| formula | space group | case | functional | result |
|---|---|---|---|---|
| cobalt (Co) | Fm-3m, #225 | step along [011] on the (100) surface, obtained from the unreconstructed stepped (3 -1 1) surface with single-layer steps and 3.7 Å terraces | DFT (PBEsol) | relaxation-induced lowering of the step energy E_step per repeat unit along the edge 43 meV; number of extra broken bonds per step period relative to the terraces (2.94 Å cutoff) 1; translational period parallel to the ledge 2.45 Å; h_step 1.73 Å |
| titanium nitride (TiN) | Fm-3m, #225 | open step along [11-2] on the Ti-ended (111) surface, unreconstructed single-layer step, (7 11 9) vicinal, 13.4 Å terraces, second-lowest-energy PBEsol edge termination at midway chemical potentials, least-coordinated atom Ti with 2 neighbours, stoichiometric | DFT (PBEsol) | relaxation-induced lowering of the step energy E_step per repeat unit along the edge 370 meV; number of extra broken bonds per step period relative to the terraces (2.53 Å cutoff) 2; translational period parallel to the ledge 5.16 Å; h_step 2.43 Å |